Simulation summary

- Rh adatom on bare MgO(100): r²SCAN+rVV10 distance to the nearest O atom (at the easiest hop's saddle) 2.34 Å, height above the clean surface's outermost atom (at the easiest hop's saddle) 1.87 Å, Bader charge (at the easiest hop's saddle) -0.21 e, magnitude of its Hirshfeld spin moment (at the easiest hop's saddle) 1.00 μB
- single Ru adatom on bare wurtzite ZnO(10-10): r²SCAN+rVV10 (remark: the adatom is metastable, as it's lower once it enters or rearranges the surface; functionals disagree on its spin) distance to the nearest O atom (at its lowest site) 2.29 Å, height above the clean surface's outermost atom (at its lowest site) 1.26 Å, Bader charge (at its lowest site) 0.42 e, magnitude of its Hirshfeld spin moment (at its lowest site) 3.34 μB